DFT results

At the GGA-PBEsol level, tetragonal Cu2AgIr (P4/mmm) (remark: without LO-TO splitting) shows a highest optical phonon frequency at Γ of 247 cm⁻¹. At the GGA-PBEsol level, trigonal GaIn2N3 (P-3m1) (remark: without LO-TO splitting) shows a highest optical phonon frequency at Γ of 558 cm⁻¹. According to GGA-PBEsol, orthorhombic CuTi (Pmma) (remark: without LO-TO splitting) has a highest optical phonon frequency at Γ of 277 cm⁻¹. According to GGA-PBEsol, tetragonal B2PSb (P-4m2) (at 8 GPa) (remark: without LO-TO splitting) has a highest optical phonon frequency at Γ of 741 cm⁻¹.